Simulation summary

(1 1 0)-oriented cubic CrIrGa2 surface [Fm-3m], 4.3 Å thin film; DFT (PBEsol); net magnetic moment: 0.98 μB per atom